DFT results

GGA-PBEsol run on CaMgAg₂ (space group Fm3̄m) finished: formation energy from the elements = -0.25 eV atom⁻¹